DFT results

Within PBEsol, TiSiO4 (titanium orthosilicate) [No. 119] (ε_[110] = +1.2%, uniaxial) (remark: without LO-TO splitting) is found to have an ω_max(Γ) of 790 cm-1. beta-LiAg [No. 221] (+1% biaxial strain parallel to (110)) was studied in PET-OMat-S (machine-learned potential) (remark: without LO-TO splitting), where its ω_max(Γ) equals 310 cm-1. Within PBEsol, LiCu2Ge [Fm-3m] (remark: without LO-TO splitting) is found to have an ω_max(Γ) of 411 cm-1. TiCu2Al [Fm-3m] was studied in PBEsol (remark: without LO-TO splitting), where its ω_max(Γ) equals 294 cm-1. In4P3Sb [No. 121] was studied in LDA (remark: without LO-TO splitting), where its ω_max(Γ) equals 327 cm-1. NbCo2Al [No. 123] was studied in LDA (remark: without LO-TO splitting), where its ω_max(Γ) equals 358 cm-1. Within PBEsol, Ruddlesden-Popper Ba2SnO4 [I4/mmm] (remark: without LO-TO splitting) is found to have an ω_max(Γ) of 605 cm-1. CoNiSn2 [No. 123] was studied in LDA (remark: without LO-TO splitting), where its ω_max(Γ) equals 194 cm-1. CaBe2Sb2 [No. 164] was studied in PBEsol (remark: without LO-TO splitting), where its ω_max(Γ) equals 416 cm-1. M'-yttrium orthotantalate was studied in PBEsol (remark: without LO-TO splitting), where its ω_max(Γ) equals 803 cm-1. In experiments on it, the highest zone-centre phonon is 818 cm⁻¹ (M' (modified monoclinic), powder, Raman-active modes only, Raman spectroscopy). Within PBEsol, AlGa3P4 [No. 121] (remark: without LO-TO splitting) is found to have an ω_max(Γ) of 439 cm-1. B2AsSb [No. 115] (at 12 GPa) was studied in PBEsol (remark: without LO-TO splitting), where its ω_max(Γ) equals 738 cm-1.